Calculated properties

Crystal, Space group, System, Theory, Lattice constant a [Å], Length of lattice vector c [Å], Density [g/cm3], Average nearest-neighbor distance [Å], Shortest center-to-vertex distance in the Pd coordination polyhedron [Å], Longest Pd–neighbour distance in the first coordination sphere [Å]
Pd2Ni, No. 139, +3% [001] uniaxial strain, DFT (r2SCAN), 2.711, 11.19, 10.96, 2.597, 2.597, 2.837